| compound | space group | functional | result |
|---|---|---|---|
| NaTl(SO4)2 | No. 12 | r²SCAN + spin-orbit coupling | valence-band spin splitting 0.00 meV; valence-band spin-splitting strength αv 0.00 eV Å; conduction-electron spin splitting 0.00 meV; CB spin-splitting coefficient α 0.00 eV Å |
| CsRbPtF6 | No. 163 | r²SCAN + spin-orbit coupling | valence-band spin splitting 0.00 meV; valence-band spin-splitting strength αv 0.00 eV Å; conduction-electron spin splitting 0.00 meV; CB spin-splitting coefficient α 0.00 eV Å |
| C13H7F4N | No. 7 | r²SCAN + spin-orbit coupling | valence-band spin splitting 0.00 meV; conduction-electron spin splitting 0.00 meV |
| K2ZrF6 | C2/c | r²SCAN + spin-orbit coupling | valence-band spin splitting 0.00 meV; valence-band spin-splitting strength αv 0.00 eV Å; conduction-electron spin splitting 0.00 meV; CB spin-splitting coefficient α 0.00 eV Å |
| C2H8N4O3 | P21/c | r²SCAN + spin-orbit coupling | valence-band spin splitting 0.00 meV; valence-band spin-splitting strength αv 0.00 eV Å; conduction-electron spin splitting 0.00 meV; CB spin-splitting coefficient α 0.00 eV Å |
| BaAgAsS4 | I-4 | r²SCAN + spin-orbit coupling | valence-band spin splitting 0.00 meV; conduction-electron spin splitting 8 meV |
| MgZn2Te3 | Cc | r²SCAN + spin-orbit coupling | valence-band spin splitting 0.00 meV; conduction-electron spin splitting 0.00 meV |
| RbPb | No. 142 | r²SCAN + spin-orbit coupling | valence-band spin splitting 0.00 meV; valence-band spin-splitting strength αv 0.00 eV Å; conduction-electron spin splitting 0.00 meV; CB spin-splitting coefficient α 0.00 eV Å |
| SrBiBS4 | No. 11 | r²SCAN + spin-orbit coupling | valence-band spin splitting 0.00 meV; valence-band spin-splitting strength αv 0.00 eV Å; conduction-electron spin splitting 0.00 meV; CB spin-splitting coefficient α 0.00 eV Å |
| C12H17BrO2 | No. 2 | r²SCAN + spin-orbit coupling | valence-band spin splitting 0.00 meV; valence-band spin-splitting strength αv 0.00 eV Å; conduction-electron spin splitting 0.00 meV; CB spin-splitting coefficient α 0.00 eV Å |
| Rb3CuTe2 | R-3c | r²SCAN + spin-orbit coupling | valence-band spin splitting 0.00 meV; valence-band spin-splitting strength αv 0.00 eV Å; conduction-electron spin splitting 0.00 meV; CB spin-splitting coefficient α 0.00 eV Å |
| AgScSnTe3 | No. 11 | r²SCAN + spin-orbit coupling | valence-band spin splitting 0.00 meV; valence-band spin-splitting strength αv 0.00 eV Å; conduction-electron spin splitting 0.00 meV; CB spin-splitting coefficient α 0.00 eV Å |
| InTa3O9 | No. 62 | r²SCAN + spin-orbit coupling | valence-band spin splitting 0.00 meV; valence-band spin-splitting strength αv 0.00 eV Å; conduction-electron spin splitting 0.00 meV; CB spin-splitting coefficient α 0.00 eV Å |
| 4M-YSeF | - | r²SCAN + spin-orbit coupling | valence-band spin splitting 0.00 meV; valence-band spin-splitting strength αv 0.00 eV Å; conduction-electron spin splitting 0.00 meV; CB spin-splitting coefficient α 0.00 eV Å |
| β-NaTiO(PO4) | - | r²SCAN + spin-orbit coupling | valence-band spin splitting 0.00 meV; conduction-electron spin splitting 0.00 meV |
| ScInO2Cl2 | No. 25 | r²SCAN + spin-orbit coupling | valence-band spin splitting 0.00 meV; conduction-electron spin splitting 0.00 meV |